Computed values

K10Co4O9 (P1)
functional: DFT (r2SCAN)
formation enthalpy: -1.36 eV atom⁻¹

Ba2Nb2TeO10 (Pbca)
functional: DFT (r2SCAN)
formation enthalpy: -2.69 eV atom⁻¹

Co5Sn7 (I4mm)
functional: DFT (r2SCAN)
bulk modulus B_0: 98 GPa

TiSn2 (Fddd), (010)-oriented surface
functional: DFT (r2SCAN)
work function Φ: 4.02 eV

Na4(O2)3 (R3c)
functional: DFT (r2SCAN)
remark: the magnetic order is undecided
net magnetization: 0.10 μ_B/atom

Ca2ScSbO6 (P21/c), (001)-oriented surface
functional: DFT (r2SCAN)
γ_surf: 1.39 J m-2

BaAgAs (P63/mmc)
functional: HSE06 with spin-orbit coupling
calculated bandgap energy: 0.55 eV

Ca4Al2Si2O11 (C2), compare: mixture
functional: DFT (LDA)
DFT-LDA bandgap E_g: 4.93 eV